DFT results

Q: What does PBEsol+DMFT at 600 K with no U on the anions, paramagnetic, at long wavelengths give for ZnFe₂V₃O₁₁ (P1̄) (remark: with a gap that is probably too wide)?
A: The static electronic refractive index (DFT+DMFT) is 2.319.

Task: estimate the r²SCAN+DMFT at 600 K with no U on the anions, paramagnetic, at long wavelengths result for double perovskite Ca₂NiWO₆.
Answer: static electronic refractive index (DFT+DMFT) 2.177

Q: What does r²SCAN+DMFT at 600 K with no U on the anions, paramagnetic, at long wavelengths give for NiTeO4 (P21/c)?
A: The static electronic refractive index (DFT+DMFT) is 2.21.

Q: What does r²SCAN+DMFT at 600 K with no U on the anions, paramagnetic, at long wavelengths give for NiV2O6 (P-1)?
A: The static electronic refractive index (DFT+DMFT) is 2.41.